Simulation summary

Within DFT-r2SCAN, the Ge–vacancy complex (Ge_Ga–Vac_Ga) in monoclinic gallium oxide (q = -2, 4-fold coordinated Ga site, host Ga–O bond lengths 1.84–1.87 Å) is found to have a ⟨q_Bader⟩ over 6 O atoms at 1.9 Å from the defect centre of -1.29 e, a ⟨q_Bader⟩ over 3 Ga atoms at 2.8 Å from the defect centre of 1.97 e, a Bader charge of one Ga atom 2.9 Å from the defect center of 1.97 e, a ⟨q_Bader⟩ over 3 Ga atoms at 3.4 Å from the defect centre of 1.91 e, a ⟨q_Bader⟩ over 2 O atoms at 3.8 Å from the defect centre of -1.27 e and a ⟨q_Bader⟩ over 2 Ga atoms at 5.0 Å from the defect centre of 1.98 e.
interfacial N in the Mo(110)/Ti-TiN(111) coincidence interface (Ti-terminated TiN) (one impurity atom per 0.98 nm², near-coincidence match of 14:13 surface cells, in-plane rotation 0.8°, misfit accommodated by straining TiN 0.2% and -2.7%) was studied in DFT-r2SCAN (remark: this method missed its lab check; an idealized interface, with no sites tried inside the TiN), where its solute-induced change in the work of separation per solute atom in the Rice-Wang model, solute on the TiN side after fracture (negative = embrittling) equals -0.41 eV and its segregation-induced change in W_sep per unit area (solute staying on the TiN fracture surface) equals -0.07 J/m2.
An O atom (bonded to 1 In and 2 Ga; 3.11 Å from the defect) at an O vacancy holding one H (charge -1; as H on metal; the missing O was bonded to 1 In and 2 Ga; nearest metals Ga at 1.6 Å, In at 2.3 Å, Ga at 2.6 Å, Zn at 3.5 Å and Ga at 3.5 Å) in amorphous InGaZnO4 of low density (5.53 g/cm³) was studied in DFT-r2SCAN (remark: not checked against measurements; a learned potential made the glass; metals trap two of the electrons, and in HSE06 such forms are almost never as stable as charge +1; includes a lasting rearrangement of the glass; without the cell's charged background, about 0.2 eV higher per unit of positive charge; with the core hole its sign may differ), where its O 1s BE shift (initial state only) vs. mean O BE of the defect-free film equals 0.08 eV and its ΔEB(O 1s, initial state) with respect to the same site in the defect-free cell equals 0.01 eV.
gaseous GeHMeCl2 (name: dichloro(methyl)germane) was studied in ωB97M-V//ωB97X-D3(BJ), where its positive-ion energy change on relaxing from the neutral's geometry equals -0.48 eV.
Within HSE06 ΔSCF, a Si atom (bonded to 1 H at 1.48 Å, 2 O at 1.61 to 1.64 Å and 1 Si at 2.36 Å; bonded to the added H; 0.6 Å into the Si from the interface) at a regular Si-Si bond with added 2 H (charge 0; 1.3 Å into the Si from the interface) in a stack of SiO2 on Si(001) (model 2) (remark: atoms' shifts narrowly missed their lab check; one small model of the interface; atoms move off their sites; the named bond stays whole, and another breaks; the frozen core made Si's shifts 12% too large in test molecules) is found to have an EB(Si 2p, with defect) − EB(Si 2p, same atom without defect) of 0.09 eV.
the dissociative attachment process e + IrI(CO)2 → I + Ir(CO)2⁻ in the gas phase was studied in CCSD(T)//ωB97X-D3(BJ) (remark: not checked against measurements), where its Eth (thermochemical, 0 K) equals 0.67 eV.
Within transition-state theory on optB88-vdW//r2SCAN+rVV10, trimethoxy(phenyl)silane adsorbed on methylated amorphous SiO2 with 2.8 Si-CH3/nm² and 1.4 OH/nm² (model of SiOCH) (supercell area of 1.45 nm²) (remark: not checked against measurements; one patch of a glass that a learned potential made; the slab may have a lower form) is found to have an Arrhenius Ea for molecular desorption at 250 °C of 1.32 eV, a lg(k_des/s⁻¹), molecular desorption, T = 150 °C of 4.0, a lg(k_des/s⁻¹), molecular desorption, T = 250 °C of 7.0, a lg(k_des/s⁻¹), molecular desorption, T = 350 °C of 9.0 and a lg(k_des/s⁻¹), molecular desorption, T = 450 °C of 10.5.
Within r2SCAN on r2SCAN+rVV10 geometries, a polar o-phase (Pca21) HfO2 (111) film with 5 layers of metal ions and vacuum on both sides (polar c axis, -3% in-plane biaxial strain, 1 OH⁻ on the P+ face and 1 H⁺ on the P− face per 42 Å²) (remark: not checked against measurements; rough, as the bare film leaves this phase) is found to have an energy of reaction of the pristine film with H2O, per charge pair formed on its faces (negative if exothermic) of -1.863 eV.